First-principles data

Formula; System; Method; Remark; Result
F_S in free-standing monolayer 2H-WS2; -; hybrid DFT (HSE06); such values missed their lab check; "transition level above valence band (+1/0) 1.13 eV; transition level below conduction band (+1/0) 1.23 eV; transition level relative to the vacuum level (+1/0) -4.98 eV; transition level above valence band (0/-1) 2.27 eV; transition level below conduction band (0/-1) 0.10 eV; transition level relative to the vacuum level (0/-1) -3.85 eV"
O_Se point defect in unsupported puckered 2D GeSe; -; hybrid DFT (HSE06); "one charge is never the lowest in HSE06 (negative U); an unsure charge correction; a charge is only barely stable; such values missed their lab check"; "transition level above valence band (-1/-2) 1.74 eV; transition level below conduction band (-1/-2) 0.17 eV; transition level relative to the vacuum level (-1/-2) -3.37 eV"
tetragonal germania; B dopant on an O site (B_O); r²SCAN with HSE06 band edges; "the host's gap may be too narrow; the carriers probably lie mostly on the host's atoms"; "transition level above valence band (+1/-1) 3.20 eV; transition level below conduction band (+1/-1) 0.55 eV"
an adatom of Sn on free-standing monolayer SnO; -; rev-vdW-DF2; such values missed their lab check; "transition level above valence band (0/-1) 2.33 eV; transition level below conduction band (0/-1) 0.72 eV; transition level relative to the vacuum level (0/-1) -3.26 eV; transition level above valence band (-1/-2) 3.17 eV; transition level below conduction band (-1/-2) -0.12 eV; transition level relative to the vacuum level (-1/-2) -2.41 eV"